Calculated properties

a mean-field microkinetic model on RPBE//rev-vdW-DF2 (worse than guessing on published processes) run on thermal ALD of HfSi on Si-terminated HfSi(210) (axes b < c < a) from Hf(CH3O)(MeCp)2(CH3), then SiHCl3, then H2, doses: 10 Pa for 2 s then 100 Pa for 10 s then 100 Pa for 10 s, with 5 s purges (remark: this model missed its lab check; the model has no sink for the precursor's carbon, so any that stays limits growth; some by-products' volatility is assumed; no growth of HfSi; that may be false, as this functional puts deposition too far uphill; not yet steady) finished: net growth per cycle (GPC) of Hf at 100 °C = 0.00 atoms/nm², net growth per cycle (GPC) of Si at 100 °C = 0.023 atoms/nm², net growth per cycle (GPC) of Hf at 200 °C = 0.00 atoms/nm², net growth per cycle (GPC) of Si at 200 °C = 0.036 atoms/nm²